First-principles data

C₁₇H₁₃F₄NOS (P1̄) by r2SCAN+rVV10 → EFG tensor eigenvalue Vzz for O -13.6 ×10²¹ V/m², (Vxx − Vyy)/Vzz at the O site 0.40, absolute value of the nuclear quadrupole coupling constant of oxygen 8.42 MHz, highest NQR transition frequency for O 2.45 MHz, EFG tensor eigenvalue Vzz for N -9.23 ×10²¹ V/m², (Vxx − Vyy)/Vzz at the N site 0.14
TaP₂NCl₁₂ (C2/c) by r2SCAN+rVV10 → occupation n_5d per Ta atom 2.7, DOS-weighted average of E − E_VBM over occupied Ta 5d states -2.72 eV, occupation n_3p per P atom 1.5, DOS-weighted average of E − E_VBM over occupied P 3p states -6.30 eV, occupation n_2p per N atom 4.4, DOS-weighted average of E − E_VBM over occupied N 2p states -3.72 eV